DFT results

With r2SCAN, we obtain for a Zn atom (bonded to 4 O; 3.59 Å from the defect) at interstitial H (charge -1; as a hydroxyl; nearest metals Ga at 2.5 Å, In at 2.6 Å, In at 2.8 Å, In at 2.8 Å and In at 3.1 Å) in low-density a-InGaZnO4 (ρ = 5.24 g/cm³) (remark: not checked against measurements; a learned potential made the glass; metals trap two of the electrons, and in HSE06 such forms are almost never as stable as charge +1; without the cell's charged background, about 0.2 eV higher per unit of positive charge; with the core hole its sign may differ) an initial-state Zn 1s core-level binding energy shift relative to the Zn average in the defect-free film of 0.17 eV and a ΔE_B(Zn 1s, initial state) with respect to the same site in the defect-free cell of -0.13 eV.